compound  system  functional  remark  net s spin on the atom (in its PAW sphere) [electrons]  net p spin on the atom (in its PAW sphere) [electrons]  net d spin on the atom (in its PAW sphere) [electrons]
amorphous InGaZnO4  In atom (neighbours O at 2.13, 2.24, 2.27, 2.28 and 2.43 Å; nearest metal Ga at 2.98 Å; 2.12 Å from the defect) with the most spin in its sphere at an O vacancy (charge +1; the missing O was bonded to 1 In, 1 Ga and 1 Zn; nearest metals Ga at 1.8 Å, In at 2.1 Å, Zn at 2.7 Å, Zn at 3.0 Å and Ga at 3.4 Å)  r2SCAN  a learned potential made the glass; this form is never the stable one in HSE06  0.082  0.058  0.010